We ran a constant relaxation time in r²SCAN with spin-orbit coupling on SrNd3ON3 (P4/mmm) (temperature: 600, doping: 20) and found that its Seebeck coefficient at 600 K and an electron concentration of 10²⁰ cm⁻³ in the constant relaxation time approximation is -97 uV/K and its thermopower at 600 K for hole doping of 10²⁰ cm⁻³ within the constant scattering time approximation is 236 uV/K.